Calculated properties

DFT-r2SCAN predicts that Ga on Si's site next to interstitial O in zinc-blende SiGe [F-43m] (an ordered alloy, charge -1) (remark: such values missed their lab check; one k-point can split like atoms by about 0.3 eV) has a ΔE_B(Ge 2p) w.r.t. perfect bulk (initial-state approx., 1 atom, 4.6 Å from defect center) of -0.46 eV, an initial-state Ge 2p core-level binding-energy shift relative to the perfect crystal, averaged over 2 atoms 4.7 Å from the defect center of -0.15 eV and an initial-state Si 2p core-level binding-energy shift relative to the perfect crystal, averaged over 2 atoms 5.2 Å from the defect center of -0.14 eV. DFT-r2SCAN gives fluorine replacing oxygen paired with a hydrogen interstitial (F(O)–H(i)) in quartz-type GeO2 (in the q = 0 charge state) (remark: such values missed their lab check) a ΔE_B(Ge 2p) w.r.t. perfect bulk (initial-state approx., 1 atom, 1.9 Å from defect center) of -0.41 eV, a ΔE_B(Ge 2p) w.r.t. perfect bulk (initial-state approx., 1 atom, 2.0 Å from defect center) of 0.25 eV, a ΔE_B(O 1s) w.r.t. perfect bulk (initial-state approx., 1 atom, 2.7 Å from defect center) of 0.21 eV, an initial-state O 1s core-level binding energy shift relative to the pristine crystal, averaged over 2 atoms at 2.8 Å from the defect center (lower value of 2 inequivalent site types at that distance) of -0.20 eV, an O 1s BE shift vs. defect-free bulk in the initial-state approximation (single atom 2.8 Å from the defect centre, higher-valued of 2 environments at this distance) of 0.18 eV and a ΔE_B(O 1s) w.r.t. perfect bulk (initial-state approx., 1 atom, 3.0 Å from defect center) of 0.10 eV.